First-principles data

Formula  System  Functional  Remark  Result
clean β-Si3N4(0001) surface  Hf atom (in Cl3Hf; bonded to 3 Cl, and to 3 N of the surface) of the adsorbed product of the step HfCl4 → HfCl3* + Cl*, coverage 0.67 per nm²  r2SCAN+rVV10  the surface is metastable, as it has a lower form; the product may have lower forms  Hf-Cl bond length (min) 2.63 Å; largest bond length d(Hf–Cl) 2.67 Å; shortest Hf–N bond length to the surface 2.07 Å; longest Hf–N bond length to the surface 2.12 Å; height above the topmost non-hydrogen atom of the adsorbate-free surface 0.5 Å
hydroxylated wurtzite ZnO(0001), with 5.6 bridging OH per nm²  Hf atom (in Cl3Hf; bonded to 3 Cl, and to 2 O of the surface) of the adsorbed product of the step O-H* + HfCl4 → O-HfCl3* + HCl, coverage 0.92 per nm²  r2SCAN+rVV10  the slab has an unscreened polarization field; the product may have lower forms  Hf-Cl bond length (min) 2.36 Å; largest bond length d(Hf–Cl) 2.63 Å; shortest Hf–O bond length to the surface 1.85 Å; longest Hf–O bond length to the surface 1.99 Å; height above the topmost non-hydrogen atom of the adsorbate-free surface 1.5 Å
clean anatase TiO2(101)  Hf atom (in Cl2Hf; bonded to 2 Cl, and to 4 O of the surface) of the adsorbed product of the step HfCl3* → HfCl2* + Cl* (earlier: HfCl4 dissociates at its bond to Cl), coverage 0.86 per nm²  r2SCAN+rVV10  the product may have lower forms  Hf-Cl bond length (min) 2.34 Å; largest bond length d(Hf–Cl) 2.48 Å; shortest Hf–O bond length to the surface 2.03 Å; longest Hf–O bond length to the surface 2.24 Å; height above the topmost non-hydrogen atom of the adsorbate-free surface 0.7 Å
clean AlN(10-10) surface  Hf atom (bonded to 4 Cl, and to 2 N of the surface) of intact adsorbed HfCl4, coverage 1.08 per nm²  r2SCAN+rVV10  -  Hf-Cl bond length (min) 2.60 Å; largest bond length d(Hf–Cl) 2.65 Å; d(Hf–N_surf) 2.08 Å; height above the topmost non-hydrogen atom of the adsorbate-free surface 1.5 Å
(101) surface of α-cristobalite SiO2 bearing 2.4 trimethylsiloxy and 2.4 OH groups per square nanometer  Hf atom (bonded to 4 Cl, and to O of the surface) of intact adsorbed HfCl4, coverage 0.61 per nm²  r2SCAN+rVV10  one of several forms of this termination  Hf-Cl bond length (min) 2.30 Å; largest bond length d(Hf–Cl) 2.40 Å; d(Hf–O_surf) 2.27 Å; height above the topmost non-hydrogen atom of the adsorbate-free surface -1.3 Å
clean (0001) face of Al2O3 in the alpha phase  Hf atom (bonded to 4 Cl, and to 3 O of the surface) of intact adsorbed HfCl4, coverage 0.73 per nm²  r2SCAN+rVV10  at best metastable, as a reacted form is lower  Hf-Cl bond length (min) 2.41 Å; largest bond length d(Hf–Cl) 2.62 Å; shortest Hf–O bond length to the surface 2.07 Å; longest Hf–O bond length to the surface 2.28 Å; height above the topmost non-hydrogen atom of the adsorbate-free surface 1.5 Å
fluorine-terminated silicon (111) with one fluorine atom on each outermost silicon atom  Hf atom (in Cl3Hf; bonded to 3 Cl, and to 2 F of the surface) of reacted HfCl4 (split into Cl3FHf (with F from the slab, on F) and Cl (on Si)), coverage 0.87 per nm²  r2SCAN+rVV10  an idealized termination; other products may be lower  Hf-Cl bond length (min) 2.30 Å; largest bond length d(Hf–Cl) 2.31 Å; shortest Hf–F bond length to the surface 1.93 Å; longest Hf–F bond length to the surface 2.49 Å; height above the topmost non-hydrogen atom of the adsorbate-free surface 1.9 Å
(OH + H)/Ge(100)-(2×1) (one pair per dimer, all OH on one side of the row)  Hf atom (in Cl3Hf; bonded to 3 Cl, and to 2 O of the surface) of the adsorbed product of the step O-H* + HfCl4 → O-HfCl3* + HCl, coverage 0.78 per nm²  r2SCAN+rVV10  the product may have lower forms  Hf-Cl bond length (min) 2.33 Å; largest bond length d(Hf–Cl) 2.42 Å; shortest Hf–O bond length to the surface 1.90 Å; longest Hf–O bond length to the surface 2.22 Å; height above the topmost non-hydrogen atom of the adsorbate-free surface 1.1 Å